Computed values

With RPBE, we obtain for AsNiTa (Pnma) (remark: −4.31 eV on another face) an energy of adsorption of O minus that of OOH using the Hammer–Hansen–Nørskov revised PBE (RPBE) functional of -3.15 eV.
With rev-vdW-DF2, we obtain for PoSe<sub>47</sub>Si<sub>24</sub> (P1) a computed band-gap energy of 1.30 eV.
With r²SCAN, we obtain for β-aluminum titanate (Cmcm) an elongation of the equilibrium crystal shape of 1.13, a particle flatness (Wulff model) of 1.14, an area fraction of the dominant facet family in the Wulff shape of 65 %, a mean surface energy of the equilibrium morphology of 1.07 J m⁻², an energy of formation for a particle 5 nanometres in size of -3.195 eV per atom and a sphericity (Wulff construction) of 0.836.
With r2SCAN, of the electrons alone, at long wavelengths, we obtain for o-hafnium oxide (Pca2<sub>1</sub>) a real part of the refractive index of 2.168 and a Δn of 0.052. As measured, HfO2 (phase not stated) has a refractive index of 1.95 (infrared).